{"formula": "InAs0.1875P0.5Sb0.3125/GaSb on GaSb(001)", "xc": "HSE06+SOC", "conduction band offset (GaSb relative to InAs₀.₁₈₇₅P₀.₅Sb₀.₃₁₂₅) [eV]": 0.541, "valence band offset (InAs₀.₁₈₇₅P₀.₅Sb₀.₃₁₂₅ relative to GaSb) [eV]": -0.464, "calculated energy gap of InAs₀.₁₈₇₅P₀.₅Sb₀.₃₁₂₅ [eV]": 0.512, "calculated energy gap of GaSb [eV]": 0.589}
{"formula": "chromium(110)/PtCoO₂(011̄2) interface", "xc": "r2SCAN+rVV10", "remark": "this method failed its lab check", "work of separation W_sep [J/m²]": 3.48, "W_adh (upper limit 2 × metal surface energy) [J/m²]": 3.48, "Young's contact angle [deg]": 84}
{"formula": "Ge₀.₉₀₆₂₅Sn₀.₀₉₃₇₅/AlP₀.₆₂₅Sb₀.₃₇₅ heterostructure, (110) orientation, at the in-plane lattice constant of Ge", "xc": "HSE06+SOC", "valence band offset (Ge₀.₉₀₆₂₅Sn₀.₀₉₃₇₅ relative to AlP₀.₆₂₅Sb₀.₃₇₅) [eV]": 0.976, "calculated energy gap of Ge₀.₉₀₆₂₅Sn₀.₀₉₃₇₅ [eV]": 0.364, "calculated energy gap of AlP₀.₆₂₅Sb₀.₃₇₅ [eV]": 1.252}
{"formula": "Pm-3m FeCo(110) on P63/mmc MoSe2(0001)", "xc": "r2SCAN+rVV10", "closest atomic contact across the interface [angstrom]": 2.44, "interfacial dipole energy [eV]": 0.36}